| compound | case | method | remark | binding energy relative to 4 atomic H (positive if bound), EF = E_VBM + Eg of Si [eV] |
|---|---|---|---|---|
| Si vacancy containing 4 H atoms close to the interface between Si3N4 and the underlying Si(001) | at a depth of 3.8 Å in the Si from interface 1 | HISS | one site in one model; the defect moves or rebonds away from this site; includes a wider rearrangement of the stack; not checked against measurements | 11.80 |